Calculated properties

crystal; case; method; remark; initial-state shift in the 2p binding energy of one zinc atom caused by the defect centered 3.6 Å away [eV]; initial-state shift in the 2p binding energy of one gallium atom caused by the defect centered 3.7 Å away [eV]; initial-state shift in the 2p binding energy of one zinc atom caused by the defect centered 3.7 Å away [eV]; initial-state shift in the 2p binding energy of one zinc atom caused by the defect centered 4.0 Å away [eV]; initial-state shift in the 1s binding energy of one oxygen atom caused by the defect centered 4.0 Å away [eV]
bilayer of a-Al2O3 on top of a-InGaZn4O7; "Si on Zn's site with added H (charge +1; 2.6 Å into the amorphous InGaZn4O7 from the interface; nearest its centre are O at 1.1 Å, H at 1.3 Å and Si at 1.3 Å) in a stack"; PBEsol on HSE06 geometries; "atoms' shifts narrowly missed their lab check; one small model of the interface; includes a wider rearrangement of the stack"; 0.91; 0.82; 1.10; 0.44; 0.29